{"formula": "rhombohedral AlF₃", "case": "C-for-Al substitution", "xc": "HSE06 hybrid DFT", "shortest C–F separation, defect charge -5 [Å]": 1.60, "Δr(C) from the lattice site, q = -5 [Å]": 1.85}